With transition-state theory on optB88-vdW//r2SCAN+rVV10, we obtain for trihydrido(trimethylamine)aluminium adsorbed on a full inhibitor layer of (dimethylamino)trimethylsilane (bound by SiMe3(NMe2) + H* → SiC3H9* + C2H7N; 0.7 per nm²) on methylated amorphous SiO2 (a model of SiOCH), with 2.8 Si-CH3 and 1.4 OH per nm² (1.45 nm² cell) (remark: not checked against measurements; one patch of a glass that a learned potential made; the slab may have a lower form; with estimated vibrations) an Arrhenius Ea for molecular desorption at 250 °C of 0.59 eV, a log10(k_des/s⁻¹) for molecular desorption at 150 °C of 9.4, a log10(k_des/s⁻¹) for molecular desorption at 250 °C of 10.7 and a log10(k_des/s⁻¹) for molecular desorption at 350 °C of 11.6.